First-principles data

## Ag2NbS8P2 (Pnma), on the r2SCAN structure
PBE0 results
calculated lowest direct bandgap: 3.43 eV

## indium monoiodide (InI) (Cmcm), on the r2SCAN+rVV10 structure
B3LYP results
remark: it relaxed far from the starting structure
calculated lowest direct bandgap: 2.19 eV